Crystal & Symmetry & Case & Functional & Result & experimental value \\
\hline
IrNiGe & P6$_{3}$/mmc & - & SevenNet-l3i5 (machine-learned potential) & min. optical phonon freq. at Γ (imag. as negative) -49.91 cm⁻¹ & - \\
Co$_{2}$HfSi$_{2}$ & I4/mmm & - & PET-OMAD-S (machine-learned potential) & min. optical phonon freq. at Γ (imag. as negative) 138.9 cm⁻¹ & - \\
MnCl$_{2}$ & R$\bar{3}$m & cell parameters taken from NiCl$_{2}$ & rev-vdW-DF2 & min. optical phonon freq. at Γ (imag. as negative) 151.6 cm⁻¹ & - \\
AgGaOSe & R3m & - & MACE-MPA-0 (machine-learned potential) & min. optical phonon freq. at Γ (imag. as negative) -123.6 cm⁻¹ & - \\
TiMoN$_{2}$ & P$\bar{6}$ & - & PET-OMat-S (machine-learned potential) & min. optical phonon freq. at Γ (imag. as negative) 206.4 cm⁻¹ & - \\
InN & F-43m & -1% uniaxial strain along [111] & GGA-PBE & min. optical phonon freq. at Γ (imag. as negative) 439.4 cm⁻¹ & - \\
YAlPAs & R3m & - & GGA-PBE & min. optical phonon freq. at Γ (imag. as negative) 40.53 cm⁻¹ & - \\
AgNO$_{3}$ & R$\bar{3}$c & - & GGA-PBEsol & min. optical phonon freq. at Γ (imag. as negative) 20.37 cm⁻¹; orientationally averaged electronic relative permittivity ε$_{r}$,∞ 4.228; n$_{avg}$ (long-wavelength limit, mean over directions) 2.056 & AgNO3 (Pbca): refractive index = 1.744 (293 K) \\
SnS & Pnma & biaxial ε$_{∥}$ = -1.6%, (010) plane & GGA-PBEsol & min. optical phonon freq. at Γ (imag. as negative) 38.80 cm⁻¹ & - \\
SrSc$_{2}$ZrO$_{6}$ & P4/mmm & - & rigid-ion Morse (force field) & min. optical phonon freq. at Γ (imag. as negative) -219.4 cm⁻¹ & - \\
hexagonal Na$_{3}$P & - & - & GGA-PBEsol & min. optical phonon freq. at Γ (imag. as negative) 85.69 cm⁻¹ & - \\
InGa$_{2}$AlSb$_{4}$ & Cm & - & DFT-LDA & min. optical phonon freq. at Γ (imag. as negative) 37.20 cm⁻¹ & - \\